At the r²SCAN on HSE06 geometries level, Hf on Al's site next to Zr on Al's site in wurtzite AlN (P63mc) (charge +1, spin 1/2, about C1 symmetry, nucleus: Al with 4 N at 1.87 to 1.91 Å, 3.09 Å from the atom with the most spin) shows a quadrupole coupling eQVzz/h of ²⁷Al of -3.30 MHz and a net spin on the atom (in its Voronoi cell) of 0.066 electrons. At the HSE level, interstitial oxygen near the 4H-SiC(0001)/Al₂O₃ interface (5.2 Å into the amorphous Al2O3 from interface 2, the C face, (000-1), of 4H-SiC against Al2O3, bonded to 2 Al at charge 0, bonded to 3 Al at charge -2, Fermi level at the VBM of 4H-SiC, against O2 molecules) (remark: one site in one model; its depth differs with its charge; not checked against measurements) shows a formation energy (charge -2) of 1.02 eV. At the rev-vdW-DF2 level, the dissociation step *CHCHCCHCO → *CHCHCCH + *CO on the (100) facet of Ir (remark: not checked against measurements) shows a reaction energy (each species adsorbed separately) of -0.98 eV. According to PBEsol on rescaled r²SCAN geometries, a free-standing 0.68 nm thick (112) film of NbAs (I41md) (6 atomic layers, unlike faces with the top one Nb-terminated, with 3.2 O atoms/nm² adsorbed in an ordered layer on the top face, 300 K, current along [11-1]) (remark: not checked against measurements; functionals differ widely on its moments) has a ballistic conductance per width of 2.36 G₀/nm, a ballistic conductance per cross-sectional area of 0.271 ×10¹⁵ S/m², a ratio to the bulk's ballistic conductance per area of 8.33, a ratio to the bulk's conductivity (at the same constant relaxation time) of 4.79 and a ratio to the clean film's ballistic conductance (along the same crystal direction) of 0.647. At the ωB97M(2) with measured sublimation enthalpies level, the reaction Al(CH3CH(CH2)CH3)3(g) + 1/3 [CuI]3(g) → Cu(s) + Al(CH3CH(CH2)CH3)2I(g) + CH3C(CH2)CH3(g) + 1/2 H2(g) (remark: the same calculation in ωB97M-V missed its lab check) shows a reaction enthalpy at 298 K of 0.07 eV. According to PBEsol ΔSCF on HSE06 geometries, an O atom (bonded to 1 Ga at 1.85 Å and 2 Al at 1.85 to 1.89 Å; 2.9 Å from the defect's centre; 0.9 Å into the amorphous Al2O3 from the interface at the Ga face (0001) of Al0.25Ga0.75N) at an N vacancy with added F (charge +2; 1.4 Å into the Al0.25Ga0.75N from the interface at the Ga face (0001) of Al0.25Ga0.75N) in a stack of Al₂O₃/Al₀.₂₅Ga₀.₇₅N(0001) interface (remark: atoms' shifts narrowly missed their lab check; one small model of the interface; the glass has partly ordered) has a core-level O 1s binding-energy shift (relative to the same atom without the defect) of 1.08 eV, an initial-state part of the O 1s shift (relative to the same atom without the defect) of 1.17 eV and a final-state (screening) part of the O 1s shift (relative to the same atom without the defect) of -0.09 eV. According to r²SCAN+rVV10, monolayer CuGaP₂S₆ in the CuInP₂S₆ structure (in a form with no polar shift, on the polar form's lattice) (remark: not checked against measurements) has an energy relative to the polar form of 217.36 meV per 10-atom cell. According to rev-vdW-DF2, gaseous Ru(C15H19)2 (C15H19 has SMILES CC(C)c1c[c-](C(C)C)c2ccccc12) (from the crystal with space group P21/c, 4 formula units per primitive cell, hypothetical packing copied from the Fe analogue) has a dipole moment of 0.56 D and a mean Ru-C bond length of 2.203 Å. At the rev-vdW-DF2 level, the band of the torsion of CH3 bonded to C (mixed with the Hf-N stretch of N bonded to two C and Hf; one mode per cell) at the reacting site after the step (O)2Hf(NEtMe)2* + H2O → (O)2Hf(NEtMe)(OH)* + HNEtMe (earlier: Hf(NEtMe)4 binds at O-H and loses NEtMe as HNEtMe, then the grafted group loses NEtMe as HNEtMe to another O-H) on a-SiO₂ (4.1 OH/nm²) (1.5 nm² cell) (remark: such values missed their lab check in r2SCAN+rVV10; one small patch, and a learned potential made the glass; the product may have lower forms) shows a harmonic wavenumber of 293 cm-1. According to DFT-LDA, 8-formula-unit perovskite BaTiO₃ supercell with 4 K for Ba and 4 Ta for Ti (one quasi-random cell, stress-free, space group Cc, pseudocubic axes a ≤ b ≤ c) (remark: the same calculation in r2SCAN+rVV10 missed its lab check; the cell is polar, so this may be a frozen ferroelectric's response) has a soft-mode frequency along a of 76 cm-1, a soft-mode frequency along b of 139 cm-1, a soft-mode frequency along c of 139 cm-1, a soft-mode share of the ionic permittivity along a of 0.12, a soft-mode share of the ionic permittivity along b of 0.10 and a soft-mode share of the ionic permittivity along c of 0.10. According to r²SCAN, the 48 Zn atoms in amorphous Ga-Zn mixed oxide with a molar Ga-to-Zn ratio of 1:2 (defect-free, quenched sample 3) (remark: not checked against measurements; a learned potential made the glass) has a standard deviation over atoms of the initial-state Zn 1s shift of 0.35 eV, a lowest initial-state Zn 1s binding-energy shift (relative to their mean) of -0.83 eV and a highest initial-state Zn 1s binding-energy shift (relative to their mean) of 0.72 eV. According to rev-vdW-DF2, Rh(acac)(cod) adsorbed on Rh(211) precovered with 7.9 NH per nm² (1.78 nm² cell, acac: acetylacetonate, cod: 1,5-cyclooctadiene) (remark: this method missed its lab check on clean surfaces) has an adsorption energy (negative if bound) of -1.34 eV. According to r²SCAN+rVV10//rev-vdW-DF2, the reaction Mo(PhEt)2(g) + 32 H2O(g) → Mo(s) + 16 CO2(g) + 42 H2(g) (PhEt: ethylbenzene) (remark: this method missed its lab check, putting depositions too far uphill) has an electronic reaction energy of 18.71 eV, a reaction free energy with each gas at 1 bar (200 °C) of -1.53 eV, a reaction free energy with each gas at 1 bar (300 °C) of -4.20 eV and a reaction free energy with each gas at 1 bar (400 °C) of -6.98 eV. At the DD-PBE0 + transition-state theory with r²SCAN prefactors level, H interstitial in amorphous In-Ga-Zn-O (In:Ga:Zn = 1:2:1) (171-atom sample no. 8) (remark: a learned potential made the glass; the activation energy is too high, to judge by measurements) shows an activation energy of the defect's diffusivity (charge +1, 100 to 400 °C) of 1.44 eV and a log10 of the diffusivity's Arrhenius prefactor in cm²/s (charge +1, 100 to 400 °C) of -1.3. At the RPBE//rev-vdW-DF2 level, the surface step Al(CH₃)₃Cl* → Al(CH₃)₂Cl* + CH₃* on aluminum/copper-terminated η2-CuAl(001), cell axes b < c < a (remark: this method puts whole depositions too far uphill) shows a reaction energy (each species adsorbed separately) of -0.62 eV. At the r²SCAN level, a Ga atom (bonded to 4 O and 1 H; to 4 O without the defect; 2.09 Å from the defect) at interstitial H (charge -1; as H on metal; nearest metals In at 1.8 Å, Ga at 2.1 Å, In at 2.7 Å, In at 2.9 Å and In at 3.3 Å) in amorphous In-Ga oxide (In:Ga = 3:1) (remark: not checked against measurements; a learned potential made the glass; usually not the lowest form at this charge; without the cell's charged background, about 0.2 eV higher per unit of positive charge; with the core hole its sign may differ) shows an initial-state Ga 1s binding-energy shift (relative to its element's mean in the defect-free film) of -0.03 eV and an initial-state Ga 1s binding-energy shift (relative to the same atom without the defect) of 0.10 eV. At the r²SCAN level, Mg diffusing by the vacancy mechanism in MoC (P-6m2) (on Mo's site, paired with a vacancy of Mo) (remark: not checked against measurements; activation energies built on it missed their lab check) shows a migration barrier (within the (001) plane) of 2.90 eV, a upper bound on the migration barrier (in all three dimensions) of 3.28 eV and a top of the highest hop in which the guest moves (above the lowest guest-vacancy pair) of 1.01 eV. According to r²SCAN+rVV10, the band of the Si-N stretch of NH2 bonded to Si (the higher in wavenumber of 2 such; 2 modes per cell) at the reacting site after the step N-H* + Hf(NEtMe)4 → N-Hf(NEtMe)3* + HNEtMe on NH₂/NH-terminated β-Si₃N₄(0001) (6.0 NH₂ nm⁻², 6.0 NH nm⁻²) (1.5 nm² cell) (remark: not checked against measurements; the product may have lower forms) has an infrared intensity (per cell, field normal to the surface) of 15 km/mol. At the r²SCAN molecular dynamics level, the recoil ejection of HfBr from the surface of a-HfO₂ with OH at 6.7 per nm², then bromine-substituted (Br for OH, 1.7 per nm²) (kick along the outward normal to the group HfBr as a whole, which has 5 Hf-O bonds to the surface and whose Hf lies 2.58 Å below the highest atom, 1.19 nm² cell at 0 K) (remark: not checked against measurements; a learned potential made the glass) shows an outward kinetic energy left to the HfBrO(OH)2 once it has escaped (estimated after a recoil of 17.35 eV) of 0.47 eV, an outward kinetic energy left to the HfBrO(OH)2 once it has escaped (estimated after a recoil of 18.3 eV) of 1.20 eV and an outward kinetic energy left to the HfBrO(OH)2 once it has escaped (estimated after a recoil of 28.47 eV) of 10.85 eV. At the PBEsol at r²SCAN's lattice level, a Ga interstitial paired with P incorporated on the N sublattice in wurtzite GaN (P6₃mc) (charge +3, Cs symmetry, local vibrational mode: the 2nd highest of 3, in a phonon gap) (remark: its lab check passed, but had no case like this) shows a harmonic wavenumber of 427 cm-1. At the RPBE level, the Ag_Cu substitution at the CSL Σ5 (310)[001] symmetric tilt boundary in θ CuAl₂ (one solute atom per 0.91 nm²) (remark: not checked against measurements) shows a segregation energy from a substitutional site in bulk CuAl2 (negative if bound) (most stable site) of -0.07 eV. At the ωB97M-V//r²SCAN+rVV10 level, Mo(CO)₆ on hydroxylated wurtzite-phase ZnO(0001) carrying 5.6 μ-OH groups per nm² (coverage 0.92 per nm², intact) (remark: not checked against measurements; the slab has an unscreened polarization field; a bond of the surface opens) shows an adsorption energy (negative if bound) of -1.16 eV. At the rev-vdW-DF2//r²SCAN+rVV10 level, the ligand transfer F* + BCl3 → Cl* + BFCl2, which hands Cl to a top Ga atom (originally bonded to 5 F; already with 1 Cl in place of as many F) on GaF3(01-12) at its fivefold site (2.01 nm² cell) (remark: not checked against measurements; other bonds change too) shows a reaction energy (from the separated reactants to the adsorbed products, before desorption) of -0.89 eV. At the GGA-PBEsol level, perovskite CaTiO3 with 1 K for Ca and 1 Nb for Ti in 8 formula units (one quasi-random cell, stress-free) (remark: not checked against measurements; the perovskite cell's tilts and polarity may come from its cation order) shows an energy relative to 0.875 perovskite CaTiO3 + 0.125 perovskite KNbO3 of 81.5 meV per formula unit.